Formula, Symmetry, Method, Result
MoNb2Ba3O9, No. 164, r2SCAN+U, average volume of barium atoms by Bader partitioning 21.4 Å^3; average volume of niobium atoms by Bader partitioning 9.4 Å^3; average volume of molybdenum atoms by Bader partitioning 11.8 Å^3; average volume of oxygen atoms by Bader partitioning 12.6 Å^3
Ta3Si, No. 62, r2SCAN meta-GGA, average volume of tantalum atoms by Bader partitioning 16.6 Å^3; average volume of silicon atoms by Bader partitioning 17.5 Å^3
Bi3Mg2Ba2, No. 12, r2SCAN+rVV10, average volume of barium atoms by Bader partitioning 30.3 Å^3; average volume of magnesium atoms by Bader partitioning 8.9 Å^3; average volume of bismuth atoms by Bader partitioning 57.3 Å^3
Ga8PtPd2, No. 12, r2SCAN meta-GGA, average volume of palladium atoms by Bader partitioning 18.7 Å^3; average volume of platinum atoms by Bader partitioning 22.7 Å^3; average volume of gallium atoms by Bader partitioning 15.1 Å^3
C14H9Cl3N2, P-1, r2SCAN+rVV10, average volume of carbon atoms by Bader partitioning 9.8 Å^3; average volume of hydrogen atoms by Bader partitioning 6.3 Å^3; average volume of nitrogen atoms by Bader partitioning 12.9 Å^3; average volume of chlorine atoms by Bader partitioning 29.6 Å^3
In4AgPt, No. 123, r2SCAN meta-GGA, average volume of platinum atoms by Bader partitioning 25.7 Å^3; average volume of silver atoms by Bader partitioning 22.7 Å^3; average volume of indium atoms by Bader partitioning 22.2 Å^3
In2Mg3, No. 166, r2SCAN meta-GGA, average volume of magnesium atoms by Bader partitioning 13.9 Å^3; average volume of indium atoms by Bader partitioning 37.4 Å^3
Nb2Cr3Mn3O16, No. 1, r2SCAN+U, average volume of manganese atoms by Bader partitioning 6.8 Å^3; average volume of chromium atoms by Bader partitioning 7.5 Å^3; average volume of niobium atoms by Bader partitioning 9.2 Å^3; average volume of oxygen atoms by Bader partitioning 12.9 Å^3
Mg2ZnP2, P3m1, r2SCAN meta-GGA, average volume of magnesium atoms by Bader partitioning 6.1 Å^3; average volume of zinc atoms by Bader partitioning 15.0 Å^3; average volume of phosphorus atoms by Bader partitioning 32.2 Å^3
BaSr2Ca, Pmm2, r2SCAN meta-GGA, average volume of barium atoms by Bader partitioning 49.3 Å^3; average volume of strontium atoms by Bader partitioning 50.1 Å^3; average volume of calcium atoms by Bader partitioning 71.8 Å^3
C6H15N3O7, No. 4, r2SCAN+rVV10, average volume of carbon atoms by Bader partitioning 7.1 Å^3; average volume of hydrogen atoms by Bader partitioning 4.4 Å^3; average volume of oxygen atoms by Bader partitioning 16.4 Å^3; average volume of nitrogen atoms by Bader partitioning 10.2 Å^3
BaCuScTeS2, Cmcm, r2SCAN+rVV10, average volume of barium atoms by Bader partitioning 27.1 Å^3; average volume of copper atoms by Bader partitioning 13.5 Å^3; average volume of scandium atoms by Bader partitioning 10.9 Å^3; average volume of tellurium atoms by Bader partitioning 36.8 Å^3; average volume of sulfur atoms by Bader partitioning 30.5 Å^3
SrBiNpO6, P-31c, r2SCAN meta-GGA, average volume of strontium atoms by Bader partitioning 18.3 Å^3; average volume of bismuth atoms by Bader partitioning 18.8 Å^3; average volume of neptunium atoms by Bader partitioning 13.4 Å^3; average volume of oxygen atoms by Bader partitioning 16.5 Å^3
Zn3Cu3Rh2, No. 47, r2SCAN meta-GGA, average volume of rhodium atoms by Bader partitioning 16.4 Å^3; average volume of copper atoms by Bader partitioning 11.7 Å^3; average volume of zinc atoms by Bader partitioning 11.2 Å^3
Mn5GeSi2, Amm2, r2SCAN meta-GGA, average volume of manganese atoms by Bader partitioning 11.7 Å^3; average volume of germanium atoms by Bader partitioning 15.9 Å^3; average volume of silicon atoms by Bader partitioning 15.1 Å^3
AgGaGeO4, I-4, r2SCAN meta-GGA, average volume of silver atoms by Bader partitioning 20.9 Å^3; average volume of gallium atoms by Bader partitioning 9.0 Å^3; average volume of germanium atoms by Bader partitioning 7.5 Å^3; average volume of oxygen atoms by Bader partitioning 16.0 Å^3